crystal & method & remark & result \\
\hline
cubic RuAl(110) on orthorhombic GdGaO$_3$(100) & r2SCAN+rVV10 & this method failed a lab check: work of separation & W$_{sep}$ 2.12 J/m^2 \\
monoclinic HfTe$_3$(001) on cubic CdTe(110) & r2SCAN+rVV10 & this method failed a lab check: work of separation & W$_{sep}$ 0.229 J/m^2 \\
cubic Pb(111) on tetragonal AuI(001) & r2SCAN+rVV10 & this method failed a lab check: work of separation & W$_{sep}$ 0.324 J/m^2 \\
cubic LaB$_6$(111) on SiO$_2$(101) (I-42d) & r2SCAN+rVV10 & this method failed a lab check: work of separation & W$_{sep}$ 0.590 J/m^2 \\
Rh(001) on a MoN(10−11) substrate & r2SCAN+rVV10 & - & W$_{sep}$ 4.37 J/m^2; effective work of adhesion min(W$_{sep}$, 2γ_metal) 4.37 J/m^2; equilibrium contact angle 65.0 °; interfacial distance 1.89 angstrom \\
rhombohedral Bi(01-12) on cubic K$_2$SiF$_6$(111) & r2SCAN+rVV10 & this method failed a lab check: work of separation & W$_{sep}$ 0.229 J/m^2 \\
cubic ScN(100) on hexagonal CdSe(10-10) & r2SCAN+rVV10 & - & W$_{sep}$ 0.603 J/m^2; closest atomic contact across the interface 2.38 angstrom; interface dipole (ID) -1.67 eV \\
Fm-3m Au(111) on I4/mcm Nb5Ge3(110) & r2SCAN+rVV10 & - & W$_{sep}$ 3.25 J/m^2; closest atomic contact across the interface 2.69 angstrom; Φ(Au) − Φ(Nb$_5$Ge$_3$) 1.33 eV \\
cubic TiN(100) on hexagonal PbI$_2$(0001) [4H polytype] & r2SCAN+rVV10 & this method failed a lab check: work of separation & W$_{sep}$ 0.367 J/m^2 \\
orthorhombic BaBr$_2$(101) on cubic Si(110), lattice match 2 & r2SCAN+rVV10 & - & W$_{sep}$ 0.535 J/m^2; closest atomic contact across the interface 2.39 angstrom; interface dipole (ID) -0.484 eV \\
cubic RuTe$_2$(100) on cubic Si(110), lattice match 2 & r2SCAN+rVV10 & - & W$_{sep}$ 1.95 J/m^2; closest atomic contact across the interface 2.41 angstrom; interface dipole (ID) -0.677 eV \\
I4/mcm CuAl2(101) on P63/mmc Ru(0001), fit 2 & r2SCAN+rVV10 & - & W$_{sep}$ 4.20 J/m^2; closest atomic contact across the interface 2.43 angstrom; Φ(CuAl$_2$) − Φ(Ru) -0.417 eV \\
tetragonal NdSF(001) on tetragonal CuInSe$_2$(110) & r2SCAN+rVV10 & - & W$_{sep}$ 0.701 J/m^2; closest atomic contact across the interface 2.27 angstrom; interface dipole (ID) -0.248 eV \\
trigonal La$_2$O$_3$(0001) on trigonal La$_2$O$_2$Se(0001) & r2SCAN+rVV10 & - & W$_{sep}$ 2.19 J/m^2; closest atomic contact across the interface 2.38 angstrom; interface dipole (ID) -0.311 eV \\
P4/mmm CoPt(100) on Fm-3m Na2Te(110), fit 2 & r2SCAN+rVV10 & this method failed a lab check: work of separation & W$_{sep}$ 1.46 J/m^2 \\
rhombohedral RbYS$_2$(10-14) on tetragonal Si$_3$Ge(210) [diamond structure (310)] & r2SCAN+rVV10 & - & W$_{sep}$ 0.818 J/m^2; closest atomic contact across the interface 2.21 angstrom; interface dipole (ID) -1.25 eV \\
orthorhombic Sn$_2$S$_3$(001) on rhombohedral GeSb$_2$Te$_4$(0001) & r2SCAN+rVV10 & - & W$_{sep}$ 0.248 J/m^2; closest atomic contact across the interface 3.55 angstrom; interface dipole (ID) 0.199 eV \\
R-3m CdCN2(01-12) on F-43m ZnS(100) & r2SCAN+rVV10 & - & W$_{sep}$ 0.698 J/m^2; closest atomic contact across the interface 2.07 angstrom; interface dipole (ID) -0.981 eV \\
tetragonal BaTe$_3$(101) on hexagonal PbI$_2$(0001) [4H polytype] & r2SCAN+rVV10 & - & W$_{sep}$ 0.254 J/m^2; closest atomic contact across the interface 3.24 angstrom; interface dipole (ID) -0.493 eV \\
Na(110) on a Ta$_2$C(01−11) substrate & r2SCAN+rVV10 & - & W$_{sep}$ 1.18 J/m^2; effective work of adhesion min(W$_{sep}$, 2γ_metal) 0.526 J/m^2; equilibrium contact angle 0 °; interfacial distance 2.67 angstrom \\
cubic TiIr$_3$(110) on cubic GaAs(110) & r2SCAN+rVV10 & this method failed a lab check: work of separation & W$_{sep}$ 3.35 J/m^2 \\
hexagonal TaSi$_2$(10-11) on orthorhombic ZnAs(100) & r2SCAN+rVV10 & this method failed a lab check: work of separation & W$_{sep}$ 1.52 J/m^2 \\
hexagonal Ti$_2$GaN(0001) on cubic Fe(110), lattice match 3 & r2SCAN+rVV10 & - & W$_{sep}$ 5.21 J/m^2; closest atomic contact across the interface 2.46 angstrom; Φ(Ti$_2$GaN) − Φ(Fe) -0.148 eV \\
Pnma GdScO3(100) on Pm-3m KMgF3(110) & r2SCAN+rVV10 & - & W$_{sep}$ 2.15 J/m^2; closest atomic contact across the interface 2.02 angstrom; interface dipole (ID) -0.0898 eV \\